First-principles data

When a pair made of H at an interstitial site and H at an interstitial site in baddeleyite (ZrO2) (charge -1, spin 1/2, about C1 symmetry, nucleus: Zr with 7 O at 2.06 to 2.28 Å, 3.32 Å from the atom with the most spin) is calculated with HSE06 (remark: hardly checked against measurements for such a metal; this charge is never the stable one; much of the isotropic part may be the PAW potential's error; the isotropic part is numerically unsure by about 3 MHz; the orbital term is left out, and may be large; the isotropic part lacks core polarization), the isotropic hyperfine parameter a for zirconium-91 is 7.09 MHz.